Computed values

With WC, we obtain for the (11-20) surface of LaPbSbO6 (P312) (10.9 Å film) a calculated band gap of 1.81 eV.
Calculations on the (110) surface of SnGe5 (Cmc21) (12.3 Å film, hydrogen-capped) with HSE06 (remark: doubtful: it includes the strain energy of another functional's geometry) yield a surface energy relative to the bulk and H2 molecules of 0.347 J/m².